Calculated properties

Task: estimate the DFT-HSE06 result for Hf on Zr's site next to Ti on Zr's site in monoclinic ZrO2 (space group P21/c) (charge -2, spin 1, about C1 symmetry, nucleus: Ti with 7 O at 2.15 to 2.34 Å, part of the defect and with the most spin) (remark: not checked against measurements).
Answer: quadrupole coupling constant eQV_zz/h for titanium-47 -19.7 MHz and nuclear quadrupole coupling asymmetry η 0.87

Task: estimate the RPBE//rev-vdW-DF2 result for AlCl₂F surface species on a NiAl(100) slab with aluminum termination (remark: the same calculation in rev-vdW-DF2 missed its lab check on binding energies).
Answer: adsorption free energy in the harmonic approximation at 200 °C and 10 Pa -0.68 eV, adsorption free energy in the harmonic approximation at 300 °C and 10 Pa -0.42 eV and adsorption free energy in the harmonic approximation at 400 °C and 10 Pa -0.17 eV

Q: What does r2SCAN+rVV10 give for CO₂ adsorbate on a clean InP(110) substrate (molecular adsorbate, areal density 0.68 nm⁻²) (remark: this method missed its lab check)?
A: The adsorption energy (negative if bound) is -0.39 eV.

Q: What does DFT-r2SCAN give for tetragonal VAl₃ (space group I4/mmm, #139) (D0₂₂, shear (001)/[010], all other stress components relaxed) (remark: this method missed its lab check; in r2SCAN an instability sets in before the peak)?
A: The ideal shear strength τ_max (first peak of true stress vs. strain) is 19.8 GPa and the ideal-strength-to-shear-modulus ratio is 0.170.

Q: What does r2SCAN-D4/SMD//B3LYP-D4 give for In–O bond cleavage in the indium silicate cluster model [In(OH)₃–OSi(OH)₃]⁻ by aqueous H₃PO₄ (3 additional explicit water molecules, 1 M etchant, pathway in which the metal first binds the incoming group) (remark: this method missed its lab check; a structure keeps a stray imaginary mode; the metal has fewer neighbors than in many solids, so may react far more easily than its film; the metal may hold too few waters; ωB97M-V's barriers on metals are below measured ones; forms with a further bridge, which can be much lower, were left out)?
A: The activation free energy at 25 °C (largest rise from the reactants or any earlier minimum) is 38.0 kJ/mol.

Q: What does LAK with a full core hole on r2SCAN geometries give for an O atom (neighbours Zn at 1.96 Å (which has 4 O), In at 2.06 Å (5 O), In at 2.10 Å (5 O); 2.63 Å from the defect) at an O vacancy (charge 0; the missing O was bonded to 2 Ga and 1 Zn; nearest metals Ga at 1.5 Å, Zn at 1.8 Å, In at 2.5 Å, Ga at 3.0 Å and Zn at 3.2 Å) in a-In–Ga–Zn–O with cation ratio In:Ga:Zn = 2:3:1 (remark: such values missed their lab check; a learned potential made the glass)?
A: The O K-edge absorption onset shift relative to the same atom without the defect is -0.83 eV and the change in oxygen K-edge X-ray absorption centroid energy from that of the same atom without the defect is -0.13 eV.

Q: What does rev-vdW-DF2 give for an ordered monolayer of the thiol C4H10S (R-SH → RS* + ½ H2, R = butyl) on Ta-terminated (0001) face of θ-TaN (coverage 3.84 molecules nm⁻², 2 per surface cell)?
A: The number of tail bonds in the gauche conformation is 0 per cell, the average number of molecule–surface bonds is 3 per molecule and the average adsorbate–substrate bond length d(S–Ta) is 2.55 Å.

Q: What does DFT-r2SCAN give for cleavage fracture along a (101̄0) sheet of O_i defects in hexagonal GaN (space group P6₃mc, #186) (WZ structure, 1 O per 4 primitive 2D cells (1.51 per nm²), cell charge q = 0, cut where the layer spacing is 1.84 Å, Ga and N outermost on each face, O on the cleaved face after relaxation) (remark: may be a surface state)?
A: The E_vac − E_HOMO for the surface with O is 6.13 eV.

Q: What does r2SCAN+rVV10//rev-vdW-DF2 give for Al(acac)(CH3)2 adsorbed on Al/Cu-terminated η2-CuAl(001) (axes b < c < a) (acac: acetylacetonate) (remark: the same calculation in rev-vdW-DF2 missed its lab check on binding energies)?
A: The adsorption free energy in the harmonic approximation at 200 °C and 10 Pa is -0.80 eV, the adsorption free energy in the harmonic approximation at 300 °C and 10 Pa is -0.46 eV and the adsorption free energy in the harmonic approximation at 400 °C and 10 Pa is -0.13 eV.

Q: What does HSE06-D3(BJ)//r2SCAN+rVV10 with a CCSD(T) cluster correction give for the etch step (*C)3CH + Cl(g) → (*C)3C• + HCl(g) (Cl• taking H) on diamond(111) with H on all top C atoms, one apiece (simulation cell with a 0.88 nm² cross-section parallel to the surface) (remark: not checked against measurements; without the halogen atom's spin-orbit coupling)?
A: The ΔE_r from isolated reactants to desorbed products is 0.08 eV.

Task: estimate the harmonic transition-state theory on RPBE//rev-vdW-DF2 result for the surface reaction cyclo[CH(SiCl₃)CHCHCHCH]* → (Cp)* + SiCl₃* over the (131) surface of C54-type TiSi₂, Si/Ti-terminated, axis setting a < b < c.
Answer: lg(k_fwd/s⁻¹) at 200 °C 10.1, lg(k_fwd/s⁻¹) at 300 °C 10.7, lg(k_fwd/s⁻¹) at 400 °C 11.1, log10 k_b (s⁻¹ per site, unit coverages) at 300 °C -7.6 and log10 γ at 300 °C, γ = reaction probability per gas-surface collision -6.6

Task: estimate the DFT-r2SCAN result for an In atom (neighbours O at 2.05, 2.06, 2.12, 2.27 and 2.33 Å; nearest metal In at 3.28 Å; 6.58 Å from the defect) at an O vacancy holding one H (charge 0; as H on metal; the missing O was bonded to 2 In and 1 Zn; nearest metals In at 2.0 Å, Zn at 2.1 Å, In at 2.6 Å, Ga at 3.2 Å and Ga at 3.3 Å) in amorphous InGaZnO4 (cooled at 270 K/ps) (remark: not checked against measurements; a learned potential made the glass; it may ionize in a larger cell; this method's Ga and In couplings were 30 to 70% too small in two measured radicals; the isotropic part lacks core polarization; this form is never the stable one in HSE06).
Answer: isotropic hyperfine constant A_iso of ¹¹⁵In 318 MHz, principal ¹¹⁵In hyperfine coupling constant of least magnitude 314 MHz, middle eigenvalue of the In-115 hyperfine matrix (ordered by magnitude) 314 MHz and largest-magnitude principal value of the ¹¹⁵In hyperfine tensor 327 MHz

Task: estimate the r2SCAN+rVV10 result for Mo(CO)₆ on F-functionalized α-cristobalite SiO₂(101) (4.9 F per nm²) (molecular adsorbate, areal density 0.61 nm⁻²).
Answer: shortest adsorbate-surface O(ads)···Si(surf) contact (non-bonded) 3.40 Å

Q: What does HSE06 on r2SCAN+rVV10 geometries give for B4 ZnO with 2.08% S occupancy of the anion site (Zn₄₈O₄₇S supercell, cell shape and volume relaxed to zero stress) (remark: this method missed its lab check)?
A: The calculated band gap E_g (counting any defect levels) is 2.5 eV.

Task: estimate the DFT-HSE06 result for Ru in an interstitial position (Ruᵢ) in rhombohedral Bi₃SbTe₆ (space group R3̄m, #166) (ordered alloy, elemental reference states for all atomic chemical potentials) (remark: a lower state may be missing; a hybrid suits this metal reservoir poorly; not checked against measurements).
Answer: formation energy with the Fermi level at midgap 1.10 eV, defect charge state q (E_F at midgap) 2 e, formation energy (charge +2, Fermi level at VBM) 0.39 eV, formation energy (charge +1, Fermi level at VBM) 0.82 eV and formation energy (charge 0, Fermi level at VBM) 1.27 eV

Task: estimate the PBE0-D3(BJ) on r2SCAN+rVV10 geometries result for the reaction P=O + HCl → P(Cl)-OH of one molecule with one P=O bond in BPSG dielectric containing three boron and two phosphorus atoms per 14 silicon atoms (represented by Si₂₈B₆P₄O₇₅) (one 1.45 Å P=O double bond selected for low transition-state and low product energies, attacked P with 4 O neighbours, its double-bonded O with 1 P neighbours) (remark: the same calculation in r2SCAN+rVV10 missed its lab check on reaction energies; the glass is a bond-switching model).
Answer: net reaction energy E_rxn (reference: molecule in vacuum and empty glass matrix, negative values favorable) 0.29 eV

Q: What does r2SCAN+rVV10 give for the reaction GaCl3(g) → GaCl2* + Cl* (dissociative adsorption; GaCl2 goes to the As atom and Cl to the Ga atom) at two bonded surface atoms (bare Ga and bare As) on GaAs (111)A (clean, 2x2 reconstruction) (cell cross-section 1.66 nm² parallel to the surface)?
A: The ΔZPE‡ (transition state minus adsorbed state) is -0.01 eV, the ΔZPE of the transition state relative to the separated reactants is 0.02 eV and the ZPE shift of the initial-state adsorption energy (before reaction) is 0.02 eV.

Task: estimate the DFT-r2SCAN result for a freestanding 0.39 nm (111) film of cubic HfN (space group Fm3̄m, #225) (3 atomic planes, both outermost planes Hf, [12̄1] transport at 300 K) (remark: not checked against measurements; magnetic here, unlike the bulk, perhaps spuriously).
Answer: ballistic conductance normalised to width 5.05 G₀/nm, ballistic conductance per unit cross-sectional area 1.00 ×10¹⁵ S/m², specific ballistic conductance (G/A) divided by its bulk value 0.865, conductivity ratio σ/σ_bulk assuming equal, constant relaxation times 0.481 and relative contribution of the majority spin channel to the total ballistic conductance 20 %

Q: What does ωB97M-V/C-PCM//B3LYP-D4 give for HF₂⁻-induced Si–N bond scission at the SiF₂-NH unit of the silicon nitride model ring SiF₂NH(SiH₂NH)₃ in water (plus 3 explicit H2O, etchant conc. 1 M, proceeding associatively) (remark: this method missed its lab check)?
A: The Gibbs free energy of TS3 (Si-O bond formation) relative to the separated reactants at 25 °C is 32.3 kJ/mol, the Gibbs free energy of the fourth intermediate (adduct) relative to the separated reactants at 25 °C is 12.5 kJ/mol, the Gibbs energy ΔG of the fourth TS (silicon–nitrogen bond cleavage and hydrogen transfer) relative to the separate reactants at 25 °C is 21.8 kJ/mol and the free energy of the product complex with respect to the isolated reactants at 25 °C is -59.5 kJ/mol.

Q: What does DFT-r2SCAN give for the Ca-vacancy pair (Ca_Ga–V_O) in beta-Ga₂O₃ (space group C2/m, #12) (mean bond lengths 1.84 Å to the 4 O neighbours of the Ga site and 1.91 Å to the 3 Ga neighbours of the O site, net magnetization 1 μB at charge +2 and 0 μB at charge +1, metastable configuration of charge +1) (remark: one charge would lose its carrier to a band; the host also self-traps holes; from an extrapolated curve; such barriers missed their lab check, and real ones can be far lower)?
A: The classical hole trapping barrier from configuration-coordinate potential energy curves, defect charge +1 before capture is 0.34 eV and the nonradiative hole capture barrier in the Marcus approximation, charge state +1 before capture is 0.35 eV.

Task: estimate the LC-ωPBE-D3(BJ)/SMD//B3LYP-D4 result for the solution-phase oxidation by HO₂⁻ of the Si–Ge linkage in SiH₂(GeH₃)–GeH₃ (a cluster mimicking SiGe, with water as solvent) (1 M etchant, +4 explicit H2O, multi-step oxidation) (remark: this method missed its lab check).
Answer: Gibbs free energy of the reactant complex relative to the separated reactants at 25 °C 19.5 kJ/mol, ΔG_TS1 relative to the sum of the isolated reactants (Si–O bond making, T = 25 °C) 41.0 kJ/mol, Gibbs free energy of the intermediate (adduct) relative to the separated reactants at 25 °C 30.1 kJ/mol, Gibbs free energy of TS2 (Ge–O bond formation, Si–Ge and O–O bond cleavage, H transfer) relative to the separated reactants at 25 °C 75.3 kJ/mol and free energy of the product complex with respect to the isolated reactants at 25 °C -410.9 kJ/mol

Q: What does PBEsol on HSE06 geometries give for P on Si's site next to vanadium (V, which isn't a vacancy) on Si's site in 4H-SiC (space group P63mc) (4H polytype, charge 0, spin 1, on the quasi-cubic site of Si and the quasi-cubic site of Si, about C1 symmetry, nucleus: Si with 4 C at 1.84 to 1.90 Å, 3.09 Å from the atom with the most spin) (remark: the isotropic part lacks core polarization)?
A: The ²⁹Si isotropic hf coupling (A_xx + A_yy + A_zz)/3 is -24.9 MHz and the ²⁹Si anisotropic hyperfine parameter b (with A∥ = a + 2b) is -0.85 MHz.

Task: estimate the rev-vdW-DF2 result for Sc in place of one Pt atom 4.0 Å below the Si-terminated PtSi(011) surface (axes b < a < c) (remark: this method missed its lab check on pure metals).
Answer: E_f(Sc_Pt) with respect to solid Sc and Pt 0.31 eV

Task: estimate the r2SCAN+rVV10 result for one N2 molecule in Si₅₂N₅₆H₁₆ model of Si-rich a-SiN:H with 13% hydrogen content (lowest-energy interstitial site of one cell, centre 2.54 Å from the nearest pristine host atom, shortest contact with the host N···H 2.44 Å) (remark: not checked against measurements; the glass is a bond-switching model; for the intact gas, which may also react with the glass).
Answer: binding energy of the dissolved species in the host (free gas as zero, negative if bound) -0.21 eV and ZPE term in the dissolution energy 0.04 eV